First-principles data

Compound & Case & Functional & Remark & Maximum depth d_max of Xe below the topmost host atom (negative above it) [Å] & Smallest projectile–Se internuclear distance during the collision [Å] & Smallest projectile–W internuclear distance during the collision [Å] & max. recoil energy (target Se atoms) [eV] & max. recoil energy (target W atoms) [eV] \\
\hline
monolayer of WSe2 & one impact of a neutral 25 eV Xe atom, incident along the normal, on a line that passes 0.51 Å from Se at the top and 1.48 Å from W 1.7 Å below the top, slab at 0 K & r2SCAN molecular dynamics & one trajectory, not a mean & -1.02 & 2.00 & 3.10 & 8.71 & 5.29 \\